Comparing methods with experiment: density

CdV2O4 (Fd-3m)
- calculated, r²SCAN: 5.64 g/cm³
- calculated, PBE: 5.58 g/cm³
- lab: 5500 kg/m³, or 5.5 g/cm³

MgAlB14 (Imma)
- calculated, r²SCAN: 2.73 g/cm³
- lab: 2.64 g/cm³ (orthorhombic, polycrystal, water displacement)
- lab: 2.6 g/cm³ (nominal composition, metal sites partly occupied)

Ca2Nb2O7 (P21)
- calculated, r2SCAN+rVV10: 4.54 g/cm³
- calculated, r2SCANh: 4.51 g/cm³
- calculated, HSE06: 4.49 g/cm³
- calculated, r²SCAN: 4.49 g/cm³
- lab: 4.39 g/cm³

delafossite CuGaO2 (R-3m)
- calculated, r2SCAN+D4: 6.36 g/cm³
- calculated, r2SCAN+rVV10: 6.36 g/cm³
- calculated, r2SCAN+U+rVV10: 6.34 g/cm³
- calculated, r²SCAN: 6.3 g/cm³
- calculated, r2SCANh: 6.34 g/cm³
- calculated, HSE06: 6.25 g/cm³
- calculated, PBE: 6.03 g/cm³
- calculated, PBEsol: 6.271 g/cm³
- lab: 6.034 g/cm³ (X-ray)